First-principles data

Crystal & Case & Functional & Remark & Shortest bond from adsorbate Hf to surface Ta [Å] \\
\hline
HfF4 adsorbed on bare θ-TaN(0001), ending in Ta & coverage 1.12 per nm², intact & vdW-DF2 & the surface is metastable, as it has a lower form; at best metastable, as a reacted form is lower in r2SCAN+rVV10 & 2.85 \\